r2SCAN run on orthorhombic Co1 Ho1 Si1(101) surface (Pnma) finished: E_vac − EF = 2.9 eV
r2SCAN run on Y3SnN (P63/mmc), (21-30) surface finished: E_vac − EF = 3.5 eV
r2SCAN run on Hf5Sn3 (P63/mcm), (10-10) surface finished: E_vac − EF = 4.4 eV
PBEsol run on trigonal Al1 Ni2 Sn2(0001) surface (P-3m1), no spin finished: E_vac − EF = 4.6 eV
PBEsol run on cubic Pd1 Sn2(110) surface (Fm-3m) finished: E_vac − EF = 4.4 eV
r2SCAN run on tetragonal Al1 Co6 Ge1(001) surface (P4/mmm) finished: E_vac − EF = 4.3 eV
r2SCAN run on orthorhombic Al1 Pt5 Zr1(151) surface (Cmmm) finished: E_vac − EF = 5.0 eV
PBEsol run on CaLa3Ga4 (Pmmn), (001) surface finished: E_vac − EF = 2.8 eV
r2SCAN run on tetragonal Ir3 Ni1 Si2(111) surface (P-4m2), no spin finished: E_vac − EF = 5.2 eV
r2SCAN run on cubic BaMoO3(210) surface finished: E_vac − EF = 2.4 eV
r2SCAN run on orthorhombic Hf2 Re1(041) surface (Cmcm) finished: E_vac − EF = 3.8 eV
r2SCAN run on tetragonal Cu2 La1 Si2(112) surface (I4/mmm) finished: E_vac − EF = 4.0 eV
r²SCAN+rVV10 run on TaNi2SbTe2 (P21/m), (10-1) surface, no spin finished: E_vac − EF = 4.7 eV
r2SCAN run on orthorhombic Au1 Co2 Pt1 Ta3(010) surface (Cmmm) finished: E_vac − EF = 5.2 eV
r2SCAN run on ThCr2Si2-type NdCo2Si2(116) surface, no spin finished: E_vac − EF = 3.8 eV
r²SCAN+rVV10 run on monoclinic Ba1 Bi2 Pd2(013) surface (P21/m) finished: E_vac − EF = 3.7 eV
r²SCAN+D4 run on trigonal Al1 Cl1 Te3 Ti1(0001) surface (P-3m1) finished: E_vac − EF = 6.5 eV
r2SCAN run on orthorhombic La1 N5 Nb1 Ti3(001) surface (Pmmn) finished: E_vac − EF = 1.6 eV
r2SCAN run on orthorhombic Au2 Ca5 Tl4(401) surface (Pbam) finished: E_vac − EF = 3.1 eV
r2SCAN run on hexagonal In1 La3 N2(10-12) surface (P63/mmc) finished: E_vac − EF = 2.7 eV
r2SCAN run on orthorhombic Au1 Ca1 H1(111) surface (Cmcm) finished: E_vac − EF = 3.5 eV
r2SCAN run on cubic Co3 Si1(311) surface (Fm-3m) finished: E_vac − EF = 4.4 eV
r2SCAN run on C15 NbCo2(210) surface (Fd-3m) finished: E_vac − EF = 4.3 eV
r2SCAN run on NaZr3N4 (R-3m), (01-18) surface finished: E_vac − EF = 2.4 eV
r2SCAN run on orthorhombic Ba1 Ge2 Sr1(001) surface (Pmmn) finished: E_vac − EF = 1.8 eV
r2SCAN run on monoclinic Al1 Co1 La1(001) surface (C2/m), no spin finished: E_vac − EF = 2.5 eV
LDA run on tetragonal Pd2 Sc1 Sn2 Ti1(112) surface (P-4m2) finished: E_vac − EF = 4.4 eV
r2SCAN run on tetragonal Mg3 Ni2(301) surface (P4/mbm), no spin finished: E_vac − EF = 3.6 eV
r2SCAN run on FeRh (P4/nmm), (110) surface finished: E_vac − EF = 4.7 eV
r2SCAN run on trigonal Cu1 Ir1 Li1 Zn3(11-20) surface (P3m1) finished: E_vac − EF = 4.2 eV
r²SCAN+rVV10 run on tetragonal Hg2 Rh1(100) surface (P4/mmm) finished: E_vac − EF = 4.3 eV
r2SCAN run on trigonal Ag1 Al1 Hg1(10-13) surface (P-3m1) finished: E_vac − EF = 4.2 eV